First-principles data

In3Te4 in R-3m, Al substituting for In (site 1 of 2), 1 in 12 | optPBE-vdW (remark: doubtful) | DOS within ~0.4 eV of EF: 0.299 states/eV per atom
PtSe8Sn2Ti in P1, triclinic, Sn_Se[0] defect (site 3 of 8), 24-atom cell, from the pure elements | r²SCAN+rVV10 | E_f: 1.17 eV
Mo5Nb4Ti in P4/mmm, tetragonal, (110) face, 9.0 Å film | DFT (PBEsol) | work function Φ: 4.55 eV
Ba2CaS3 in P-3m1, Na substituting for Ba, 1 in 8 | DFT (r2SCAN) (remark: doubtful: the moment doesn't fit the electron count, so bands are partly filled on this k-mesh) | total spin magnetic moment of the cell: 0.664 Bohr magnetons | highest spin magnetic moment among all atomic sites: 0.048 Bohr magnetons
Co4CuNi in P3m1, trigonal | DFT (PBEsol) | a: 2.459 angstrom | cell parameter along the c axis: 12.09 angstrom | ρ_calc: 9.392 g cm⁻³ | mean nearest-neighbour distance: 2.433 angstrom | minimum interatomic distance: 2.413 angstrom
In2Pt in Fm-3m, cubic | vdW-DF-cx (remark: doubtful: the k-mesh, or the interpolation on it, may be too coarse) | DOS within ~0.4 eV of EF: 0.422 states/eV per atom
Ni2PbSn3Zn in Cm, monoclinic | DFT (LDA) (remark: doubtful: it includes the strain energy of another functional's geometry) | energy relative to the composition-weighted average of Ni2ZnSn4 and Ni2ZnPb4 in their R-3m forms: 5.043 meV per atom
HgS3SeZn3 in R3m, rhombohedral, (11-20) face, 3.9 Å film | DFT (r2SCAN) | CBM depth below vacuum: 3.64 eV
Cl4CsCu2Tl in I222, orthorhombic, (100) face, 7.4 Å film | hybrid DFT (HSE06) | ionization potential (IP): 6.94 eV
HfMgNiZn in F-43m, cubic | PET-OMat-S (machine-learned potential) | aggregate compressional wave velocity VP: 4.428 km/s | transverse sound velocity vt of the polycrystalline aggregate: 2.333 km/s | elastic Debye temperature θD: 308.1 K
MoNb2TaW2, film, in (100) orientation,, about 10 Å thick (on the ordered crystal's own axes), with Ti for the outermost Mo | DFT (PBEsol) | mean nearest-neighbour distance: 2.675 angstrom | distance between the outermost atomic planes: 7.919 angstrom | substituent–host nearest-neighbor distance in the film: 2.725 angstrom
Ge6SSe3Te2 in P1, triclinic | DFT (PBEsol) | a: 4.073 angstrom | b: 7.937 angstrom | cell parameter along the c axis: 8.928 angstrom
AsCZr3 in Cmcm, orthorhombic | PET-OMAD-S (machine-learned potential) (remark: without LO-TO splitting) | highest optical phonon frequency at Γ: 587 cm-1
SrCo2Al9 in P6/mmm, Pt substituting for Co, 1 in 4 | DFT (r2SCAN) | DOS within ~0.4 eV of EF: 0.185 states/eV per atom
Cd2Mg2O7Zn3 in R3m, rhombohedral, V_Mg[0] defect (site 1 of 2), 42-atom cell | DFT (r2SCAN) (remark: doubtful: the moment doesn't fit the electron count, so bands are partly filled on this k-mesh) | total spin magnetic moment of the cell: 1.899 Bohr magnetons | highest spin magnetic moment among all atomic sites: 0.332 Bohr magnetons
Ge3La2Rh4Zn in C222, orthorhombic | DFT (r2SCAN) | DOS within ~0.4 eV of EF: 0.579 states/eV per atom